Calculated properties

Formula, Symmetry, System, Functional, Remark, Result
"Ir(111), with a quarter layer of O in fcc hollows (2×2)", -, "gain peak (mostly the bend of CH bonded to two C and Ru; the 3rd highest in wavenumber of 3 such) in the infrared difference spectrum (after less before, reacting groups only, field normal to the surface, 20 cm-1 line width) of the step RuCp2 → C10H9Ru* + H* (RuCp2 dissociates at a C-H bond of a ring), 1.0 nm² surface cell", r²SCAN+rVV10, not checked against measurements; the product may have lower forms, "IR intensity gain per cell, expressed as a single line of equal peak height 1.7 km/mol"
Ge, Fd-3m, "ordered alloy formed by replacing 1 out of every 16 Ge atoms with Ti, electrically neutral F-43m cell of Ge15Ti, shear loading along [11-2] on (111), fully relaxed apart from the imposed shear", HSE06 on r²SCAN geometries, on a coarse k-mesh that may miss the band edges, HOMO–LUMO gap at the maximum r2SCAN stress (zero if the dopant introduces carriers) 0.00 eV
(100) surface of HfF4, -, "ligand transfer F* + AlCl(CH3)2 → CH3* + AlFCl(CH3), which hands CH3 to a top Hf atom (originally bonded to 6 F; already with 2 CH3 in place of as many F), 1.52 nm² supercell", r²SCAN+rVV10, other bonds change too; the product has a lower form, ΔZPE of reaction (separated reactants → separated products) 0.00 eV
"TaCl5/Al(111), clean surface", -, "not dissociated, surface concentration 0.91E14 cm-2", r²SCAN+rVV10, -, "slab deformation energy 0.33 eV; distortion energy of the adsorbate, E_dist,ads 2.75 eV; interaction energy (E_int) of the distorted fragments, adsorbate and surface -4.38 eV; non-local van der Waals contribution to the adsorption energy -0.55 eV; change in zero-point energy upon adsorption 0.00 eV; highest adsorbate harmonic frequency 336 1/cm"
hafnium at the Σ3 (112)[1-10] symmetric tilt grain boundary in fcc copper, -, "solute swapped for a Cu atom 1.1 Å from the plane of the boundary, one per 0.63 nm² of boundary area", r2SCAN, this method missed its lab check, segregation energy ΔE_seg from a bulk Cu substitutional site (negative if bound) 0.08 eV
monoclinic Ga2O3, -, "Be replacing Ga (Be_Ga), tetrahedral Ga position, defect charge +1, defect conc. 1E20/cm³, carrier–phonon scattering omitted", r²SCAN + T-matrix and Boltzmann transport, this method missed its lab check on dopants that give free carriers; the defect's scattering is probably a little low, mean defect scattering rate of 1.5 THz phonons 8.9 ns⁻¹; mean defect scattering rate of 2 THz phonons 47 ns⁻¹; mean defect scattering rate of 3 THz phonons 82 ns⁻¹; mean defect scattering rate of 4 THz phonons 87 ns⁻¹; mean defect scattering rate of 6 THz phonons 110 ns⁻¹
Al on Mo sites at the (211) twin boundary in C11b MoSi2, -, "substitutional at the most open Mo site, one solute per 0.85 nm²", r2SCAN, not checked against measurements, segregation energy relative to a substitutional site in bulk MoSi2 (negative = favorable segregation) -0.65 eV
the reactant complex of the gas-phase protolysis Pt(CH3)(OH)(CO)2 + H2O → Pt(OH)2(CO)2 + CH4, -, singlet, r²SCAN-D4//ωB97X-D3(BJ), not checked against measurements, ΔH(298 K) relative to separated reactants -31.2 kJ mol⁻¹
bare (101) surface of anatase TiO2, -, "As atom (bonded to 3 H, and to Ti of the surface) of intact adsorbed AsH3, coverage = 0.86/nm2", HSE06 ΔSCF on r²SCAN+rVV10 geometries, not checked against measurements, XPS chemical shift of As 3d5/2 vs. As bonded to 3 H in AsH3(g) -0.34 eV
4H-SiC, P6_3mc, "Ga-B pair (Ga_Si–B_C), lowest formation energy configuration for each q", HSE06, not checked against measurements, "defect relaxation volume for q = 0 9.0 Å³; slope of the defect formation energy versus biaxial strain in the (001) plane (tensile positive) for charge state 0 -185 meV/%; dE_f/dε for uniaxial stress ∥ [100] (ε > 0 in tension, q = 0, min. over orientations) -147 meV/%; maximum ∂E_form/∂ε over orientations, uniaxial tension along [100] with lateral relaxation, charge state 0 -36 meV/%"
gaseous Zn(NEt2)2, -, name: bis(diethylamido)zinc, binary-encounter-Bethe (BEB) theory on G0W0 levels//ωB97X-D3(BJ), not checked against measurements, Maxwellian-averaged ionization rate coefficient at an electron temperature of 2 eV 1.2e-15 m³/s; Maxwellian-averaged ionization rate coefficient at an electron temperature of 3 eV 7.6e-15 m³/s; Maxwellian-averaged ionization rate coefficient at an electron temperature of 5 eV 4.4e-14 m³/s; Maxwellian-averaged ionization rate coefficient at an electron temperature of 10 eV 2.2e-13 m³/s
"Sc-substituted GaN (P63mc, Ga-site dopant fraction 2.78%, dopant concentration 1.2×10²¹ cm⁻³)", -, "without spin-orbit coupling, periodic arrangement of neutral dopant atoms, undoped bulk r2SCAN cell dimensions", r2SCAN, not checked against measurements, "mean energy of the Sc d level in the conduction band relative to the VBM 4.88 eV; lowest energy of the scandium d level in the conduction band, referenced to the top of the valence band 4.53 eV; energy above the valence band edge of the top of the Sc d level in the conduction band 5.82 eV; fractional occupation of the Sc d level in the conduction band 0.0 %; dopant (Sc) contribution to the Sc d level within the conduction band (CB) 49 %"
elementary step CH3OH* → CH3* + OH* on Ru(0001) at an F precoverage of 11.8 nm⁻², -, supercell area of 1.02 nm², harmonic transition-state theory on r²SCAN+rVV10//rev-vdW-DF2, the same calculation in rev-vdW-DF2 missed its lab check on clean surfaces' barriers, "log10 of the forward rate constant in s⁻¹ at 200 °C -13.2; log10 of the forward rate constant in s⁻¹ at 300 °C -8.7; log10 of the forward rate constant in s⁻¹ at 400 °C -5.5; log10 of the reverse rate coefficient in s⁻¹ per surface site at 300 °C, for unit coverages of the reacting species -0.6; log10 of the reactive sticking probability at 300 °C, assuming no blocking by the layer -13.2"
Si-terminated NiSi2(111) slab with Pd substituted at one Si site 3.0 Å below the surface, -, -, RPBE on rescaled rev-vdW-DF2 geometries, the same calculation in rev-vdW-DF2 missed its lab check on pure metals, "E_sub (Pd replacing Si, solid Pd and Si as references) -0.36 eV; segregation energy E_seg with respect to the same type of site at a depth of 4.6 Å (negative if this site is favoured) 0.17 eV"
CH3CH2CH2CH2 adsorbed on Al/Ru-terminated RuAl(110), -, -, rev-vdW-DF2, this method missed its lab check, formation energy ΔEf with respect to gaseous CH4 and H2 1.82 eV
hydroxylated monoclinic ZrO2(-111) surface (4.5 bridging OH/nm²), -, "N atom (in C4H13HfN2O; bonded to 2 C and Hf, and to Zr of the surface) of the adsorbed product of the step O-Hf(NMe2)3* + H2O → O-Hf(NMe2)2(OH)* + HNMe2 (earlier: Hf(NMe2)4 binds at O-H and loses NMe2 as HNMe2), coverage = 0.75/nm2", r²SCAN ΔSCF on r²SCAN+rVV10 geometries, not checked against measurements; the product may have lower forms, "ΔEB(N 1s) vs. N bonded to 2 C and 1 Hf in Hf(NMe2)4(g) -0.31 eV; N 1s core-level shift in the initial-state approximation, referenced to N bonded to 2 C and Hf in gas-phase Hf[N(CH3)2]4 0.74 eV; core-hole screening contribution to the N 1s core-level shift with respect to N bound to 2 C and Hf in gas-phase TDMAH -1.05 eV"